the β-gallium nitride(110) surface (thickness t = 6.4 Å) was studied in PBE+D3(BJ), where its E_vac − E_VBM equals 5.7 eV. In the lab, GaN (P63mc) shows an ionisation energy of 7.5 eV (p-type; sum of electron affinity and band gap).